RPBE run on iron pyrite (FeS₂), neutral V(Fe), supercell of 24 atoms finished: calculated widest gap in the density of states around E_F = 0.512 eV, calculated energy gap between occupied and unoccupied states = 0.000 eV
PBEsol run on (100)-oriented Ti₇C₂N₅ surface (space group C2/m), 9.4 Å thick film finished: mean nearest-neighbor separation = 2.016 Å, z_max − z_min of the slab's atomic positions = 8.743 Å, shortest nearest-neighbor distance = 1.899 Å
LAK run on AlAg (space group P4/mmm) finished: out-of-plane (c-axis) ρλ product = 9.383 10⁻¹⁶ Ω m²
PBE+D3(BJ) run on VSe₂ (space group P3̄m1), neutral Cuᵢ, supercell of 24 atoms finished: greatest distance moved by any host atom = 0.121 Å